| formula | case | method | remark | initial-state ΔBE(Ga 1s) vs. the Ga mean in the defect-free film [eV] | Ga 1s binding energy shift without final-state effects, relative to the same atom in the absence of the defect [eV] |
|---|---|---|---|---|---|
| melt-quenched amorphous InGaZnO4 (quench rate 270 K/ps) | Ga atom (neighbours O at 1.83, 1.85 and 1.86 Å; H at 1.64 Å; nearest metal Zn at 2.83 Å; 1.64 Å from the defect) at an O vacancy holding two H (charge 0; as two H on metals; the missing O was bonded to 2 In, 1 Ga and 1 Zn; nearest metals Ga at 1.8 Å, In at 2.2 Å, In at 2.3 Å, Zn at 2.3 Å and In at 3.6 Å) | r²SCAN | not checked against measurements; a learned potential made the glass; with the core hole its sign may differ | 0.31 | 0.45 |